Computed values

compound	space group	case	theory	remark	result
unsupported 8-cation-layer (100) slab cleaved from ferroelectric o-HfO₂ (Pca21)	-	polarization along c, H₂O adsorbed on both sides, 2 per side per 25 Å² surface cell	r²SCAN on r²SCAN+rVV10 geometries	not checked against measurements; sensitive to the arrangement of H	size of the vacuum-level shift from one face to the other 0.01 eV
diamond cubic Si	Fd-3m	C on Si's site next to N on Si's site, charge 0, spin 1/2, about C3v symmetry, nucleus: Si with 1 C at 1.90 Å and 3 Si at 2.38 to 2.41 Å, 1.9 Å from the atom with the most spin, mean of 3 alike	DFT-HSE06	sensitive to the k-mesh	local spin population from Voronoi analysis 0.004 electrons; atomic s spin population ρs (PAW sphere) -0.004 electrons; p-projected spin magnetization within the atom's PAW sphere -0.012 electrons; d contribution to the site's PAW-sphere spin magnetisation 0.011 electrons